First-principles data

Q: What does r2SCAN meta-GGA give for Ti2MnPdPt2Al2 [P-4m2]?
A: The Ti quadrupolar asymmetry parameter ηQ is 0.23.

Task: estimate the r2SCAN meta-GGA result for La4Mg3Al [P4/mmm, #123].
Answer: net spin moment 0.0 μB/atom

Q: What does PBE0 give for the complex formed by nitrogen at the oxygen position and calcium at the zirconium position in monoclinic ZrO2 [P2_1/c, #14] (remark: the host may rearrange around N_O(+3))?
A: The pairing energy (Ca_Zr^{2-} + N_O^{3+} -> (Ca_Zr–N_O)^{+}, isolated defects minus complex) is 2.09 eV.

Q: What does HSE06 hybrid DFT give for fluorine at the nitrogen position in a-Si2N2O (⟨…⟩ over sites) (remark: this method missed its lab check in oxides; a learned potential made the glass)?
A: The vertical level position in the gap measured from EV, charge change +1 to 0 is 3.83 eV and the energy separation from the vertical +1 → 0 level up to the conduction band edge is 0.87 eV.

Q: What does r2SCAN meta-GGA give for Ba2Pt6GeB [R-3m]?
A: The B quadrupolar coupling magnitude is 0.198 MHz and the highest zero-field quadrupole resonance frequency of the B nuclei is 0.099 MHz.

Q: What does r2SCAN meta-GGA give for CuAu-ordered CuInS2 [P-4m2]?
A: The polaron-renormalized hole effective mass is 1.0 m₀.

Q: What does r2SCAN+SOC give for YMn2Se4 [Cmcm, #63]?
A: The MAE per unit volume is 0.11 MJ/m³, the magneto-crystalline anisotropy energy E_MCA is 0.055 meV per magnetic atom, the anisotropy field Ba is 0.42 T, the hardness parameter κ is 0.56 and the theoretical maximum energy product is 92 kJ/m³.

Task: estimate the r2SCAN meta-GGA result for 197Au Mössbauer spectroscopy of SrMgAu2Zn2 [P-3m1, #164].
Answer: quadrupole splitting (QS) at the Au site 2.09 mm/s, electric field gradient (EFG) Vzz at gold nuclei 19.7 ×10²¹ V/m² and Au quadrupolar asymmetry parameter ηQ 0.00